Simulation summary

lanthanum gallium silicate (La3Ga5SiO14) (space group P3) | DFT-r2SCAN | ΔE_f -2.81 eV/atom